Relaxed structures from a DFT study of SiH3CH3 adsorbed on Si-terminated Mo3Si(110) precovered with 8.9 Cl per nm²

They can include metastable forms and reference structures, such as a clean host or a free molecule. Learned potentials proposed many of the starting structures, and made any amorphous part.

A slab (CCl12H6Mo48Si25), relaxed in rev-vdW-DF2 with the first 32 atoms held:
92
Lattice="11.9807 0 0 -3.9936 11.2955 0 0 0 27.5" pbc="T T F"
Si 5.99 0 6
Si 9.984 1.412 6
Si 1.997 2.824 6
Si 5.99 4.236 6
Si -1.997 5.648 6
Si 1.997 7.06 6
Si 5.99 8.472 6
Si -1.997 9.884 6
Mo 0.499 0.706 6.865
Mo 3.494 0.706 6.865
Mo -0.499 3.53 6.865
Mo 8.486 3.53 6.865
Mo 4.493 6.354 6.865
Mo 7.488 6.354 6.865
Mo 0.499 9.178 6.865
Mo 3.494 9.178 6.865
Mo 7.987 0.706 7.729
Mo 5.99 2.118 7.729
Mo 3.994 3.53 7.729
Mo 1.997 4.942 7.729
Mo 0 6.354 7.729
Mo -1.997 7.766 7.729
Mo 7.987 9.178 7.729
Mo 5.99 10.589 7.729
Mo 1.498 2.118 8.594
Mo 10.483 2.118 8.594
Mo 6.489 4.942 8.594
Mo 9.485 4.942 8.594
Mo 2.496 7.766 8.594
Mo 5.491 7.766 8.594
Mo -1.498 10.589 8.594
Mo 1.498 10.589 8.594
Si 4.005 1.438 9.417
Si 7.964 2.836 9.448
Si 0.01 4.24 9.447
Si 4.016 5.626 9.405
Si 7.999 7.086 9.417
Si -0.024 8.484 9.449
Si 4.004 9.887 9.447
Si -3.971 11.274 9.405
Mo 9.439 0.665 10.312
Mo 6.529 0.758 10.333
Mo 2.56 3.616 10.343
Mo 1.451 6.313 10.313
Mo -1.458 6.406 10.334
Mo 6.554 9.263 10.344
Mo 5.445 3.451 10.443
Mo -2.542 9.099 10.444
Mo 2.016 0.729 11.087
Mo -0.034 2.107 11.082
Mo 9.982 3.526 11.132
Mo 8.028 4.972 11.126
Mo 6.01 6.377 11.086
Mo 3.959 7.755 11.083
Mo 1.994 9.173 11.132
Mo 0.04 10.62 11.127
Mo 0.436 4.899 12.037
Mo 3.604 5.201 12.01
Mo 4.43 10.548 12.037
Mo 7.599 10.848 12.009
Mo 7.606 2.177 12.051
Mo -0.382 7.826 12.053
Mo 4.303 1.86 12.155
Mo 8.296 7.507 12.156
Si 1.923 2.798 12.636
Si 5.915 8.445 12.637
Si 6.062 4.33 12.751
Si -1.942 5.593 12.844
Si -1.923 9.975 12.754
Si 2.051 11.242 12.843
Si 9.965 1.409 12.859
Si 1.976 7.056 12.86
Cl 7.17 3.21 14.33
Cl 4.651 5.196 14.308
Cl -0.818 8.851 14.338
Cl -3.332 10.84 14.308
Cl 1.146 3.707 14.404
Cl 5.137 9.357 14.403
Cl 4.05 1.954 14.493
Cl 8.04 7.605 14.491
Cl 10.158 1.67 14.934
Cl 10.083 5.199 14.901
Cl 2.169 7.316 14.937
Cl 2.097 10.848 14.897
H 5.166 3.451 16.791
H 7.692 1.657 17.029
H 6.488 4.409 17.507
C 5.786 3.581 17.689
Si 6.704 1.994 18.099
H 5.749 0.853 18.23
H 5.125 3.873 18.518
H 7.446 2.137 19.387

A slab (CCl12H6Mo48Si25), relaxed in rev-vdW-DF2 with the first 32 atoms held:
92
Lattice="11.9807 0 0 -3.9936 11.2955 0 0 0 27.5" pbc="T T F"
Si 5.99 0 6
Si 9.984 1.412 6
Si 1.997 2.824 6
Si 5.99 4.236 6
Si -1.997 5.648 6
Si 1.997 7.06 6
Si 5.99 8.472 6
Si -1.997 9.884 6
Mo 0.499 0.706 6.865
Mo 3.494 0.706 6.865
Mo -0.499 3.53 6.865
Mo 8.486 3.53 6.865
Mo 4.493 6.354 6.865
Mo 7.488 6.354 6.865
Mo 0.499 9.178 6.865
Mo 3.494 9.178 6.865
Mo 7.987 0.706 7.729
Mo 5.99 2.118 7.729
Mo 3.994 3.53 7.729
Mo 1.997 4.942 7.729
Mo 0 6.354 7.729
Mo -1.997 7.766 7.729
Mo 7.987 9.178 7.729
Mo 5.99 10.589 7.729
Mo 1.498 2.118 8.594
Mo 10.483 2.118 8.594
Mo 6.489 4.942 8.594
Mo 9.485 4.942 8.594
Mo 2.496 7.766 8.594
Mo 5.491 7.766 8.594
Mo -1.498 10.589 8.594
Mo 1.498 10.589 8.594
Si 7.969 2.792 9.414
Si -0.003 4.246 9.417
Si 3.978 5.644 9.438
Si 8.009 7.057 9.431
Si 3.967 9.899 9.406
Si -3.991 11.289 9.444
Si 4.002 1.4 9.457
Si 0.007 8.465 9.453
Mo 9.433 0.636 10.3
Mo 5.449 3.475 10.326
Mo 2.531 3.571 10.319
Mo 1.415 6.253 10.339
Mo -2.533 9.105 10.326
Mo 6.548 9.228 10.306
Mo 6.517 0.75 10.449
Mo -1.429 6.392 10.375
Mo 0.035 2.14 11.097
Mo 10.022 3.524 11.077
Mo 7.965 4.93 11.089
Mo 5.996 6.359 11.118
Mo 4.039 7.788 11.073
Mo 1.994 9.157 11.117
Mo -0.058 10.593 11.14
Mo 1.997 0.711 11.168
Mo 3.613 5.003 12.023
Mo 8.333 7.67 12.034
Mo 4.423 10.402 12.001
Mo 7.552 10.691 12.041
Mo 4.39 2.077 12.078
Mo 7.729 2.415 12.144
Mo 0.442 4.812 12.27
Mo -0.346 7.802 12.271
Si 10.034 1.391 12.641
Si 2.153 7.025 12.611
Si 9.796 5.632 12.744
Si 5.977 4.297 12.834
Si 6.014 8.511 12.834
Si -2.19 9.854 12.836
Si 2.007 2.849 12.886
Si 6.308 0.422 12.959
Cl 0.829 9.805 13.336
H -0.907 7.85 13.935
H 0.918 5.225 14.041
Cl -1.381 4.077 14.158
Cl 3.335 6.134 14.3
Cl 10.926 0.536 14.417
Cl 8.703 6.717 14.383
Cl 3.616 10.532 14.397
Cl 4.893 1.315 14.468
Cl 7.994 2.354 14.511
Si 0.245 6.704 14.547
Cl 6.025 4.706 14.897
Cl 5.87 8.308 14.933
Cl -1.936 10.16 14.922
Cl 1.832 2.53 14.975
H -0.808 6.127 15.417
H 2.067 8.303 15.449
C 1.234 7.69 15.81
H 0.472 8.349 16.265
H 1.601 7.007 16.59

A slab (CCl12H6Mo48Si25), relaxed in rev-vdW-DF2 with the first 32 atoms held:
92
Lattice="11.9807 0 0 -3.9936 11.2955 0 0 0 27.5" pbc="T T F"
Si 5.99 0 6
Si 9.984 1.412 6
Si 1.997 2.824 6
Si 5.99 4.236 6
Si -1.997 5.648 6
Si 1.997 7.06 6
Si 5.99 8.472 6
Si -1.997 9.884 6
Mo 0.499 0.706 6.865
Mo 3.494 0.706 6.865
Mo -0.499 3.53 6.865
Mo 8.486 3.53 6.865
Mo 4.493 6.354 6.865
Mo 7.488 6.354 6.865
Mo 0.499 9.178 6.865
Mo 3.494 9.178 6.865
Mo 7.987 0.706 7.729
Mo 5.99 2.118 7.729
Mo 3.994 3.53 7.729
Mo 1.997 4.942 7.729
Mo 0 6.354 7.729
Mo -1.997 7.766 7.729
Mo 7.987 9.178 7.729
Mo 5.99 10.589 7.729
Mo 1.498 2.118 8.594
Mo 10.483 2.118 8.594
Mo 6.489 4.942 8.594
Mo 9.485 4.942 8.594
Mo 2.496 7.766 8.594
Mo 5.491 7.766 8.594
Mo -1.498 10.589 8.594
Mo 1.498 10.589 8.594
Si 4.005 1.437 9.417
Si 7.964 2.836 9.448
Si 0.01 4.24 9.447
Si 4.016 5.626 9.405
Si 7.999 7.085 9.417
Si -0.023 8.484 9.448
Si 4.004 9.887 9.447
Si -3.971 11.274 9.405
Mo 9.438 0.665 10.312
Mo 6.529 0.758 10.333
Mo 2.56 3.615 10.345
Mo 1.452 6.313 10.313
Mo -1.457 6.407 10.333
Mo 6.554 9.263 10.343
Mo 5.445 3.451 10.443
Mo -2.542 9.1 10.444
Mo 2.016 0.729 11.087
Mo -0.034 2.107 11.082
Mo 9.982 3.525 11.132
Mo 8.027 4.972 11.126
Mo 6.009 6.377 11.086
Mo 3.959 7.755 11.083
Mo 1.995 9.173 11.133
Mo 0.041 10.62 11.128
Mo 0.438 4.898 12.036
Mo 3.605 5.201 12.01
Mo 4.43 10.547 12.036
Mo 7.599 10.847 12.01
Mo 7.606 2.179 12.051
Mo -0.38 7.831 12.051
Mo 4.303 1.86 12.156
Mo 8.295 7.507 12.156
Si 1.921 2.796 12.638
Si 5.916 8.445 12.637
Si 6.064 4.328 12.752
Si -1.943 5.596 12.836
Si -1.923 9.975 12.754
Si 2.053 11.243 12.843
Si 9.963 1.406 12.857
Si 1.975 7.054 12.86
Cl 7.173 3.205 14.335
Cl 4.659 5.193 14.309
Cl -0.817 8.85 14.338
Cl -3.333 10.838 14.309
Cl 1.144 3.7 14.406
Cl 5.138 9.354 14.404
Cl 4.054 1.962 14.49
Cl 8.043 7.599 14.493
Cl 10.159 1.669 14.933
Cl 10.11 5.211 14.892
Cl 2.168 7.313 14.937
Cl 2.105 10.855 14.901
H 8.209 4.358 17.143
H 8.244 2.589 17.341
H -0.816 3.523 17.405
C 8.413 3.546 17.856
Si 10.169 3.657 18.512
H 7.686 3.623 18.678
H -1.584 4.971 19.184
H 10.429 2.569 19.502

A slab (CCl12H6Mo48Si25), relaxed in rev-vdW-DF2 with the first 32 atoms held:
92
Lattice="11.9807 0 0 -3.9936 11.2955 0 0 0 27.5" pbc="T T F"
Si 5.99 0 6
Si 9.984 1.412 6
Si 1.997 2.824 6
Si 5.99 4.236 6
Si -1.997 5.648 6
Si 1.997 7.06 6
Si 5.99 8.472 6
Si -1.997 9.884 6
Mo 0.499 0.706 6.865
Mo 3.494 0.706 6.865
Mo -0.499 3.53 6.865
Mo 8.486 3.53 6.865
Mo 4.493 6.354 6.865
Mo 7.488 6.354 6.865
Mo 0.499 9.178 6.865
Mo 3.494 9.178 6.865
Mo 7.987 0.706 7.729
Mo 5.99 2.118 7.729
Mo 3.994 3.53 7.729
Mo 1.997 4.942 7.729
Mo 0 6.354 7.729
Mo -1.997 7.766 7.729
Mo 7.987 9.178 7.729
Mo 5.99 10.589 7.729
Mo 1.498 2.118 8.594
Mo 10.483 2.118 8.594
Mo 6.489 4.942 8.594
Mo 9.485 4.942 8.594
Mo 2.496 7.766 8.594
Mo 5.491 7.766 8.594
Mo -1.498 10.589 8.594
Mo 1.498 10.589 8.594
Si 4.007 1.418 9.423
Si 7.995 2.842 9.443
Si -0.003 4.26 9.42
Si 0.006 8.45 9.42
Si 3.985 9.866 9.442
Si 7.972 11.29 9.422
Si 3.993 5.658 9.461
Si 7.988 7.05 9.458
Mo 9.399 0.627 10.302
Mo 6.574 0.785 10.299
Mo 5.439 3.478 10.318
Mo 2.532 3.591 10.309
Mo -2.532 9.116 10.308
Mo 6.542 9.226 10.316
Mo 1.479 6.337 10.373
Mo -1.477 6.374 10.367
Mo 1.996 0.706 11.114
Mo 0.028 2.117 11.075
Mo 9.964 3.481 11.126
Mo 2.018 9.23 11.13
Mo -0.029 10.591 11.072
Mo 7.944 4.934 11.164
Mo 5.989 6.354 11.174
Mo 4.038 7.778 11.167
Mo 4.329 2.025 12.016
Mo 0.372 4.74 12.028
Mo -0.373 7.969 12.026
Mo 7.649 10.682 12.012
Mo 3.529 5.035 12.074
Mo 8.449 7.671 12.071
Mo 7.62 2.147 12.284
Mo 4.375 10.55 12.266
Si 5.859 0.089 12.63
Si 10.12 1.325 12.631
Si 1.992 2.831 12.82
Si 5.783 4.189 12.839
Si 6.194 8.519 12.841
Si -1.995 9.874 12.819
Si -1.717 6.011 12.933
Si 1.718 6.701 12.942
Cl 8.761 4.087 13.39
Cl 3.203 8.623 13.401
H 7.078 2.074 13.982
H 4.859 10.673 14.009
Cl 11.298 0.406 14.333
Cl 4.669 0.941 14.334
Si 7.995 0.737 14.503
Cl -0.438 4.78 14.454
Cl 3.041 5.782 14.514
Cl 8.935 6.914 14.51
Cl 0.428 7.917 14.451
Cl 1.853 2.536 14.902
Cl 6.042 4.458 14.933
Cl 5.938 8.257 14.934
Cl -1.867 10.148 14.904
H 6.917 0.03 15.249
H 9.73 2.275 15.594
C 8.952 1.564 15.896
H 8.172 2.108 16.457
H 9.391 0.808 16.563

A slab (CCl12H6Mo48Si25), relaxed in rev-vdW-DF2 with the first 32 atoms held:
92
Lattice="11.9807 0 0 -3.9936 11.2955 0 0 0 25" pbc="T T F"
Si 5.99 0 6
Si 9.984 1.412 6
Si 1.997 2.824 6
Si 5.99 4.236 6
Si -1.997 5.648 6
Si 1.997 7.06 6
Si 5.99 8.472 6
Si -1.997 9.884 6
Mo 0.499 0.706 6.865
Mo 3.494 0.706 6.865
Mo -0.499 3.53 6.865
Mo 8.486 3.53 6.865
Mo 4.493 6.354 6.865
Mo 7.488 6.354 6.865
Mo 0.499 9.178 6.865
Mo 3.494 9.178 6.865
Mo 7.987 0.706 7.729
Mo 5.99 2.118 7.729
Mo 3.994 3.53 7.729
Mo 1.997 4.942 7.729
Mo 0 6.354 7.729
Mo -1.997 7.766 7.729
Mo 7.987 9.178 7.729
Mo 5.99 10.589 7.729
Mo 1.498 2.118 8.594
Mo 10.483 2.118 8.594
Mo 6.489 4.942 8.594
Mo 9.485 4.942 8.594
Mo 2.496 7.766 8.594
Mo 5.491 7.766 8.594
Mo -1.498 10.589 8.594
Mo 1.498 10.589 8.594
Si 7.988 2.804 9.407
Si 0.03 4.213 9.412
Si 3.976 5.627 9.419
Si 7.977 7.079 9.418
Si -0.006 8.448 9.422
Si 4.014 9.893 9.416
Si 7.962 11.286 9.418
Si 3.996 1.434 9.463
Mo 1.452 6.253 10.325
Mo -1.459 6.419 10.315
Mo -2.558 9.098 10.283
Mo 9.415 0.611 10.399
Mo 6.518 0.75 10.398
Mo 5.453 3.47 10.365
Mo 6.527 9.269 10.397
Mo 2.59 3.57 10.455
Mo 1.978 0.671 11.104
Mo -0.03 2.082 11.101
Mo 9.978 3.55 11.086
Mo 8.011 4.969 11.085
Mo 6.01 6.362 11.091
Mo 4.008 7.763 11.116
Mo 1.998 9.162 11.068
Mo -0.018 10.566 11.071
Mo 7.539 2.314 12.01
Mo 0.284 4.769 12.012
Mo -0.463 7.829 12.042
Mo 8.479 7.686 12.131
Mo 4.272 10.374 12.15
Mo 4.561 1.961 12.158
Mo 3.704 5.165 12.156
Mo 7.645 10.793 12.173
Si 2.023 7.079 12.627
Si -1.964 9.835 12.634
Si 9.985 1.528 12.738
Si 1.834 2.787 12.738
Si 6.121 4.443 12.796
Si 9.976 5.658 12.836
Si 5.982 8.339 12.775
Si 1.72 10.911 12.915
Cl 6.269 1.66 14.015
H 8.468 7.937 14.074
Cl 3.053 1.854 14.282
Cl 0.614 3.874 14.325
Cl 3.561 5.146 14.479
Cl 1.144 7.275 14.519
Cl 4.205 10.436 14.468
Cl 7.537 10.819 14.52
H -2.12 9.899 14.57
Cl 9.654 2.065 14.727
Cl 6.639 4.558 14.819
Cl 5.852 7.824 14.8
Cl 0.92 10.386 14.82
Cl 9.767 5.347 14.931
H -1.197 7.837 15.092
Si -2.505 8.508 15.113
C 8.674 8.463 16.795
H 7.693 8.952 16.804
H 8.565 7.415 17.111
H -2.636 8.975 17.504

A slab (Cl12Mo48Si24), relaxed in rev-vdW-DF2 with the first 32 atoms held:
84
Lattice="11.9807 0 0 -3.9936 11.2955 0 0 0 27.5" pbc="T T F"
Si 5.99 0 6
Si 9.984 1.412 6
Si 1.997 2.824 6
Si 5.99 4.236 6
Si -1.997 5.648 6
Si 1.997 7.06 6
Si 5.99 8.472 6
Si -1.997 9.884 6
Mo 0.499 0.706 6.865
Mo 3.494 0.706 6.865
Mo -0.499 3.53 6.865
Mo 8.486 3.53 6.865
Mo 4.493 6.354 6.865
Mo 7.488 6.354 6.865
Mo 0.499 9.178 6.865
Mo 3.494 9.178 6.865
Mo 7.987 0.706 7.729
Mo 5.99 2.118 7.729
Mo 3.994 3.53 7.729
Mo 1.997 4.942 7.729
Mo 0 6.354 7.729
Mo -1.997 7.766 7.729
Mo 7.987 9.178 7.729
Mo 5.99 10.589 7.729
Mo 1.498 2.118 8.594
Mo 10.483 2.118 8.594
Mo 6.489 4.942 8.594
Mo 9.485 4.942 8.594
Mo 2.496 7.766 8.594
Mo 5.491 7.766 8.594
Mo -1.498 10.589 8.594
Mo 1.498 10.589 8.594
Si 4.005 1.438 9.417
Si 7.964 2.836 9.449
Si 0.011 4.24 9.447
Si 4.016 5.626 9.405
Si 7.999 7.085 9.417
Si -0.023 8.484 9.448
Si 4.004 9.888 9.447
Si -3.971 11.274 9.405
Mo 9.438 0.665 10.312
Mo 6.529 0.758 10.333
Mo 2.561 3.616 10.345
Mo 1.451 6.313 10.313
Mo -1.458 6.406 10.333
Mo 6.554 9.263 10.343
Mo 5.444 3.452 10.444
Mo -2.542 9.099 10.443
Mo 2.016 0.728 11.087
Mo -0.035 2.107 11.082
Mo 9.982 3.526 11.132
Mo 8.028 4.972 11.127
Mo 6.009 6.377 11.086
Mo 3.959 7.755 11.083
Mo 1.995 9.174 11.133
Mo 0.041 10.62 11.127
Mo 0.437 4.899 12.037
Mo 3.606 5.202 12.01
Mo 4.43 10.547 12.037
Mo 7.598 10.848 12.01
Mo 7.606 2.178 12.052
Mo -0.382 7.826 12.052
Mo 4.303 1.859 12.155
Mo 8.298 7.508 12.155
Si 1.92 2.794 12.635
Si 5.918 8.445 12.636
Si 6.066 4.328 12.754
Si -1.942 5.594 12.842
Si -1.924 9.975 12.753
Si 2.052 11.243 12.842
Si 9.963 1.408 12.858
Si 1.976 7.056 12.859
Cl 7.171 3.204 14.337
Cl 4.659 5.195 14.308
Cl -0.816 8.854 14.337
Cl -3.331 10.841 14.307
Cl 1.144 3.705 14.402
Cl 5.138 9.353 14.402
Cl 4.051 1.962 14.489
Cl 8.045 7.609 14.49
Cl 10.156 1.668 14.936
Cl 10.089 5.204 14.898
Cl 2.169 7.316 14.936
Cl 2.102 10.853 14.899
